DFT results

When Ir(CH₂CHCH₂)(CH₂CHCH) on Ir(211) is calculated with rev-vdW-DF2, the Bader charge on the adsorbate (net) is -0.15 e, the ΔΦ upon adsorption (1 adsorbate per 1.09 nm²) is -1.01 eV and the highest adsorbate normal-mode frequency (harmonic approximation) is 3098 cm^-1. When NEt3 adsorbed on dried amorphous SiO2, with strained, exposed Si and 1.4 free OH per nm² (coverage 0.69 per nm², intact) is calculated with r2SCAN+rVV10 (remark: one small patch, and a learned potential made the glass; the surface is metastable, as it has a lower form), the Bader charge on the adsorbate (net, positive for electron loss) is 0.08 e and the vacuum-level change caused by the adsorbate is -1.14 eV. When WCl₅ on the TiN(111) surface with a full monolayer of O substituting for the next N layer (coverage 1.08 per nm², intact) is calculated with r2SCAN+rVV10 (remark: an idealized termination; at best metastable, as a reacted form is lower in r2SCAN+rVV10), the Bader charge on the adsorbate (net, positive for electron loss) is 0.03 e, the ΔΦ_ads is 0.03 eV and the absolute Hirshfeld spin moment of the adsorbate is 0.97 Bohr magnetons. We ran r2SCAN+rVV10 on Hf(NMe2)4 adsorbed on Si0.5Ge0.5(100), with OH on each dimer's Si and H on its Ge, on alternate sides of the row (coverage 0.82 per nm², intact) (remark: one random arrangement of the alloy; at best metastable, as a reacted form is lower in r2SCAN+rVV10) and found that its Bader charge on the adsorbate (net, positive for electron loss) is -0.03 e and its vacuum-level change caused by the adsorbate is -0.46 eV. When adsorbed Co(CO)₂(NO) on Co/Si-terminated CoSi(100) is calculated with rev-vdW-DF2 (remark: some starts fell apart, so it may be short-lived), the Bader charge on the adsorbate (net) is -0.56 e, the ΔΦ upon adsorption (1 adsorbate per 1.17 nm²) is 0.67 eV and the highest adsorbate normal-mode frequency (harmonic approximation) is 2002 cm^-1. We ran rev-vdW-DF2 on Si-terminated IrSi(011) slab (axes b < a < c) carrying adsorbed C₂H₅ and found that its Bader charge on the adsorbate (net) is -0.62 e, its ΔΦ upon adsorption (1 adsorbate per 1.57 nm²) is -0.11 eV and its highest adsorbate normal-mode frequency (harmonic approximation) is 2995 cm^-1. We ran r2SCAN+rVV10 on CF₂ adsorption on Si(100)-2×1 with a single H on each atom of every dimer (coverage 0.85 per nm², intact) (remark: at best metastable, as a reacted form is lower in r2SCAN+rVV10) and found that its Bader charge on the adsorbate (net, positive for electron loss) is -0.02 e and its vacuum-level change caused by the adsorbate is -0.13 eV. When P2 adsorbate on Ru/Si-terminated RuSi(110) in the CsCl structure is calculated with rev-vdW-DF2, the Bader charge on the adsorbate (net) is -0.64 e, the ΔΦ upon adsorption (1 adsorbate per 0.97 nm²) is 0.02 eV and the highest adsorbate normal-mode frequency (harmonic approximation) is 321 cm^-1. When TaCl₅ adsorbate on a clean NiAl(110) substrate (coverage 1.08 per nm², intact) is calculated with r2SCAN+rVV10, the Bader charge on the adsorbate (net, positive for electron loss) is -1.19 e and the ΔΦ_ads is 0.59 eV. We ran rev-vdW-DF2 on SiHOCH3 adsorbed on Si-terminated HfSi(210) (axes b < c < a) and found that its Bader charge on the adsorbate (net) is -0.45 e, its ΔΦ upon adsorption (1 adsorbate per 1.07 nm²) is -0.40 eV and its highest adsorbate normal-mode frequency (harmonic approximation) is 3029 cm^-1. We ran r2SCAN+rVV10 on the AsH₃/β-Si₃N₄(0001) adsorption system with site densities of 6.0 per nm² for NH₂ and 6.0 per nm² for NH (coverage 0.67 per nm², intact) and found that its Bader charge on the adsorbate (net, positive for electron loss) is -0.02 e and its vacuum-level change caused by the adsorbate is 0.18 eV. We ran rev-vdW-DF2 on CHCHCHCC adsorbed on Si-terminated CoSi2(111) precovered with 16.1 Si per nm² (1.12 nm² cell) and found that its Bader charge on the adsorbate (net) is -3.07 e, its work-function difference between the surface with and without the adsorbate is -0.61 eV and its highest adsorbate normal-mode frequency (harmonic approximation) is 3074 cm^-1. When AlHMe2 adsorbed on bare Ge(100), with buckled dimers (p(2×2)) (coverage 0.78 per nm², intact) is calculated with r2SCAN+rVV10 (remark: at best metastable, as a reacted form is lower in r2SCAN+rVV10), the Bader charge on the adsorbate (net, positive for electron loss) is 0.25 e and the vacuum-level change caused by the adsorbate is -0.37 eV. We ran r2SCAN+rVV10 on SF6 adsorbed on bare Pt(111) (coverage 0.94 per nm², intact) and found that its Bader charge on the adsorbate (net, positive for electron loss) is -0.04 e and its ΔΦ_ads is -0.13 eV. We ran r2SCAN+rVV10 on AlCl3 adsorbed on Cu(100), with half a layer of Cl in fourfold hollows (c(2×2)) (coverage 0.99 per nm², intact) and found that its Bader charge on the adsorbate (net, positive for electron loss) is 0.01 e and its ΔΦ_ads is 1.00 eV. We ran r2SCAN+rVV10 on AlMe2Cl adsorbed on GaN(0001), with H on three in four of the top Ga atoms (coverage 0.95 per nm², intact) (remark: the slab has an unscreened polarization field; a bond of the surface opens) and found that its Bader charge on the adsorbate (net, positive for electron loss) is 0.24 e and its vacuum-level change caused by the adsorbate is -0.86 eV.